First-principles data

V_S + Cl near the interface of amorphous Al2O3 on single-layer MoS2, 1.5 Å from interface 1 in monolayer MoS2 / HISS (remark: one site in one model; not checked against measurements) / passivation reaction energy (negative if exothermic) exchanging atoms with Cl2 molecules at a Fermi level at mid-gap of monolayer MoS2 -2.39 eV / passivation reaction energy (negative if exothermic) from HCl, releasing 1/2 H2 (Fermi level at mid-gap of monolayer MoS2) -1.37 eV
Si dangling bond (backed by three N) with added Cl near the interface of SiO2 on Si3N4 (model 2), 2.3 Å deep in a-Si3N4, measured from interface 1 / HISS (remark: one site in one model; the site was built around H, so may be tight; a lower structure may be missing; not checked against measurements) / ΔE of the passivation reaction with Cl2 molecules as reference, EF = midgap of a-Si3N4 (ΔE < 0 exothermic) -3.10 eV / ΔE_pass for HCl → passivated defect + 1/2 H2, EF at midgap of a-Si3N4 (negative = exothermic) -2.08 eV